Computed values

[PBEsol] IrMn2, film with its surfaces parallel to the (010) planes, about 7 Å thick, with ruthenium in place of the outermost iridium (remark: doubtful): work function φ = 4.49 eV
[v2-sregTM] MoTiSe4, As-for-Se substitution (As_Se) (next to 1 Mo and 2 Ti) in a sheet, 4.17% As doping: work function φ = 5.68 eV
[r2SCAN] Mo8WNb2 in C2/m, (100)-oriented surface, slab thickness = 7.8 Å: work function φ = 3.89 eV
[LDA] ZrSnS2Se2 in C2/m, sheet, 1 layer (remark: doubtful): work function φ = 6.41 eV
[PBEsol] ScCoNiGe2 in I-4m2, (100) surface, 7.6 Å film: work function φ = 4.16 eV
[PBEsol] Fe4GaAl5 in P4/mmm, (110) surface, 4.1 Å film: work function φ = 4.41 eV
[PBEsol] AlNiHf in P-62m, (10-10)-oriented surface, slab thickness = 5.9 Å: work function φ = 3.97 eV
[PBEsol] BaGa2Ge2 in Cmcm, (110) surface, 12.2 Å film: work function φ = 3.14 eV
[LDA] Pd2AgSb in Fm-3m, (110) surface, 9.1 Å film: work function φ = 4.93 eV
[HSE06] RhBa2 in P-3m1, (11-20)-oriented surface, slab thickness = 6.6 Å: work function φ = 2.20 eV
[PBEsol] IrRu2Sc3 in P-3m1, (10-10)-oriented surface, slab thickness = 3.9 Å: work function φ = 2.70 eV
[MS-B86bl] Na3CrO4, (100) film, about 10 Å thick (on the ordered crystal's own axes): work function φ = 2.95 eV
[HSE06] CuPd3, film with its surfaces parallel to the (0001) planes, about 9 Å thick, with zinc in place of the outermost copper: work function φ = 4.90 eV
[PBEsol] ordered Hf0.6Ti0.4Se2, Ta-for-Hf substitution (Ta_Hf) (site 2 of 2) in a sheet, 1 out of 6: work function φ = 5.16 eV
[r2SCAN] ZnRh2Mg2 in P4/mbm, (100)-oriented surface, slab thickness = 12.9 Å: work function φ = 3.88 eV
[r2SCAN+rVV10] RuTaO4 in I41md, (100)-oriented surface, slab thickness = 10.2 Å: work function φ = 5.33 eV
[rev-vdW-DF2] Au3Hf2 in P4/nmm, (100)-oriented surface, slab thickness = 7.0 Å: work function φ = 4.28 eV
[r2SCAN] Zn2Cu7, film with its surfaces parallel to the (10-10) planes, about 12 Å thick, with silver in place of the outermost copper: work function φ = 4.72 eV
[r2SCAN+rVV10] Al2Fe3Si in P63/mmc, (10-10)-oriented surface, slab thickness = 12.4 Å: work function φ = 4.64 eV
[HSE06] GaZnFe4 in C2/m, (110)-oriented surface, slab thickness = 7.0 Å: work function φ = 4.63 eV
[HSE06] Au2In in Cmc21, (100) surface, 8.8 Å film (remark: doubtful: the cells may differ in a second way, such as a distortion that only some of them made, so their differences needn't come from the stated change): work function φ = 4.34 eV
[PBEsol] Ca2Pt2Pd2P3 in I-4m2, (100) surface, 8.2 Å film: work function φ = 4.25 eV
[TM] Ga in Cmcm, (010)-oriented surface, slab thickness = 8.0 Å: work function φ = 4.40 eV; vs measured: Ga (phase not stated): work function 4.2 eV (polycrystal or average over low-index faces)
[LDA] VHfS2Te2 in P2/m, two-dimensional (2D) nanosheet, 1 monolayer: work function φ = 5.28 eV
[HSE06] Co7Ga3 in C2/m, (010) surface, 6.0 Å film (remark: doubtful: the cells may be in different spin or electronic states, so their differences needn't come from the stated change): work function φ = 4.53 eV
[BEEF-vdW] ZrScN2 in R-3m, (11-20)-oriented surface, slab thickness = 11.2 Å: work function φ = 2.94 eV
[HSE06] Mo4V in C2/m, (100)-oriented surface, slab thickness = 6.3 Å: work function φ = 4.02 eV
[HSE06] VNbHf2N4 in Cm, (010)-oriented surface, slab thickness = 7.8 Å: work function φ = 3.50 eV
[BEEF-vdW] Ga2Zn2Au5, film with its surfaces parallel to the (001) planes, approximately 10 Å thick, indexed in the ordered unit cell, with Pt on the outermost Au sites: work function φ = 4.46 eV
[TM] RuLa5Te4, film with its surfaces parallel to the (001) planes, thickness t ≈ 10 Å (ordered-cell indices): work function φ = 3.25 eV
[LDA] ScTeSe4 in C2/m, sheet, 2 layers: work function φ = 6.18 eV
[r2SCAN+SOC] Hf5CN4 in C2/m, (100)-oriented surface, slab thickness = 13.9 Å: work function φ = 3.94 eV